Q: What does r2SCAN+rVV10 give for a cubic HfO₂(111) (distorted by relaxation)/hexagonal Ru(0001) stack (remark: it rests on a soft mode; this method missed its lab check)?
A: The static εzz of the film (z along the normal) is 37.5.

Task: estimate the r2SCAN+rVV10 result for an orthorhombic ScAlN₂(110)/cubic Pd(110) stack (remark: this method missed its lab check).
Answer: static εzz of the film (z along the normal) 10.3